r2SCAN predicts that the (011) face of Pb2Re2O9 in P-1 has an ionisation energy of 6.80 eV.
r2SCAN predicts that the (0001) surface of Cs2NaNi3RhTe6 in R-3m (no spin) has an ionisation energy of 2.28 eV.
r2SCAN predicts that the (010) face of Ta3NbO6 in P-1 has an ionisation energy of 4.45 eV.
r2SCAN gives the (20-1) face of Cu2HfSe3 in C2/m an ionisation energy of 5.14 eV.
r²SCAN+rVV10 gives the (001) face of CsPdH3 in Immm an ionisation energy of 4.55 eV.
r²SCAN+rVV10 predicts that the (01-12) surface of delafossite CuInO2 in R-3m has an ionisation energy of 4.93 eV.
r2SCAN predicts that the (001) face of Cs2Li2HfO4 in P42/mcm has an ionisation energy of 3.56 eV.
r2SCAN predicts that the (100) face of LiBiSe2 in P41212 has an ionisation energy of 5.18 eV.